Calculated properties

Within scalar-relativistic LDA, the As–Ba pair (neutral atoms, isolated) (head-on approach along the lowest potential curve found, at the stated c.m. energy) (remark: not checked against measurements) is found to have a distance of closest approach (at 1 eV) of 2.025 Å, a distance of closest approach (at 3 eV) of 1.929 Å, a distance of closest approach (at 10 eV) of 1.736 Å, a distance of closest approach (at 30 eV) of 1.492 Å, a distance of closest approach (at 100 eV) of 1.193 Å and a distance of closest approach (at 300 eV) of 0.921 Å.
Within scalar-relativistic CCSD(T), an isolated pair of neutral Cr and W atoms (lowest electronic state found, head-on collision, by centre-of-mass energy) (remark: not checked against measurements; lacks spin-orbit coupling, which matters here; less sure, as one determinant describes the pair poorly) is found to have a distance of closest approach (at 1 eV) of 1.547 Å, a distance of closest approach (at 10 eV) of 1.383 Å and a distance of closest approach (at 30 eV) of 1.236 Å.
Within scalar-relativistic LDA, the Te–Ta pair (neutral atoms, isolated) (head-on approach along the lowest potential curve found, at the stated c.m. energy) (remark: not checked against measurements; lacks spin-orbit coupling, which matters here) is found to have a distance of closest approach (at 1 eV) of 1.903 Å, a distance of closest approach (at 3 eV) of 1.852 Å, a distance of closest approach (at 10 eV) of 1.723 Å, a distance of closest approach (at 30 eV) of 1.526 Å and a distance of closest approach (at 100 eV) of 1.248 Å.
Within scalar-relativistic Hartree-Fock, an isolated pair of neutral Re and Pb atoms (lowest electronic state found, head-on collision, by centre-of-mass energy) (remark: not checked against measurements; lacks spin-orbit coupling, which matters here) is found to have a distance of closest approach (at 1 eV) of 2.303 Å, a distance of closest approach (at 3 eV) of 2.155 Å, a distance of closest approach (at 10 eV) of 1.902 Å, a distance of closest approach (at 30 eV) of 1.629 Å and a distance of closest approach (at 100 eV) of 1.312 Å.
the V–Fe pair (neutral atoms, isolated) (head-on approach along the lowest potential curve found, at the stated c.m. energy) was studied in scalar-relativistic ωB97M-V (remark: not checked against measurements), where its distance of closest approach (at 1000 eV) equals 0.509 Å and its distance of closest approach (at 3000 eV) equals 0.3453 Å.
an isolated pair of neutral Ca and Ag atoms (lowest electronic state found, head-on collision, by centre-of-mass energy) was studied in scalar-relativistic MP2 (remark: not checked against measurements), where its distance of closest approach (at 1 eV) equals 2.038 Å, its distance of closest approach (at 3 eV) equals 1.869 Å, its distance of closest approach (at 10 eV) equals 1.604 Å, its distance of closest approach (at 30 eV) equals 1.342 Å, its distance of closest approach (at 100 eV) equals 1.054 Å and its distance of closest approach (at 300 eV) equals 0.815 Å.
Within scalar-relativistic r2SCAN, the Ti–Kr pair (neutral atoms, isolated) (head-on approach along the lowest potential curve found, at the stated c.m. energy) (remark: not checked against measurements) is found to have a distance of closest approach (at 1000 eV) of 0.553 Å and a distance of closest approach (at 3000 eV) of 0.384 Å.
the B–Au pair (neutral atoms, isolated) (head-on approach along the lowest potential curve found, at the stated c.m. energy) was studied in scalar-relativistic r2SCAN (remark: not checked against measurements), where its distance of closest approach (at 1 eV) equals 1.420 Å, its distance of closest approach (at 3 eV) equals 1.363 Å, its distance of closest approach (at 10 eV) equals 1.236 Å, its distance of closest approach (at 30 eV) equals 1.060 Å, its distance of closest approach (at 100 eV) equals 0.838 Å and its distance of closest approach (at 300 eV) equals 0.634 Å.
the Nb–Hg pair (neutral atoms, isolated) (head-on approach along the lowest potential curve found, at the stated c.m. energy) was studied in scalar-relativistic ωB97M-V (remark: not checked against measurements), where its distance of closest approach (at 1000 eV) equals 0.735 Å and its distance of closest approach (at 3000 eV) equals 0.536 Å.
Within scalar-relativistic PBE0, the Be–Sc pair (neutral atoms, isolated) (head-on approach along the lowest potential curve found, at the stated c.m. energy) (remark: not checked against measurements) is found to have a distance of closest approach (at 1000 eV) of 0.2814 Å and a distance of closest approach (at 3000 eV) of 0.1594 Å.
the O–Ne pair (neutral atoms, isolated) (head-on approach along the lowest potential curve found, at the stated c.m. energy) was studied in scalar-relativistic ωB97M-V (remark: not checked against measurements), where its distance of closest approach (at 1 eV) equals 1.762 Å, its distance of closest approach (at 3 eV) equals 1.502 Å, its distance of closest approach (at 10 eV) equals 1.076 Å, its distance of closest approach (at 30 eV) equals 0.842 Å, its distance of closest approach (at 100 eV) equals 0.628 Å and its distance of closest approach (at 300 eV) equals 0.4513 Å.
Within scalar-relativistic ωB97M-V, an isolated pair of neutral H and Ga atoms (lowest electronic state found, head-on collision, by centre-of-mass energy) (remark: not checked against measurements) is found to have a distance of closest approach (at 1 eV) of 1.091 Å, a distance of closest approach (at 3 eV) of 1.013 Å, a distance of closest approach (at 10 eV) of 0.855 Å, a distance of closest approach (at 30 eV) of 0.655 Å, a distance of closest approach (at 100 eV) of 0.4356 Å and a distance of closest approach (at 300 eV) of 0.2862 Å.